Computed values

We ran r2SCAN meta-GGA on tetragonal Au2 Cu3 (space group I4/mmm, no. 139) (under an applied pressure of 3 GPa) (remark: without LO-TO splitting) and found that its ω_max(Γ) is 212 cm^-1.